1. a C vacancy near the interface of nitrided SiO2 on the polar faces of 4H-SiC, 3.8 Å into the 4H-SiC from interface 1, the Si face, (0001), of 4H-SiC against nitrided SiO2: HSE06 hybrid DFT (remark: one site in one model; a metastable level; this method missed its lab check) 0/-1 CTL referenced to the 4H-SiC VBM 2.67 eV, -1/-2 CTL referenced to the 4H-SiC VBM 2.49 eV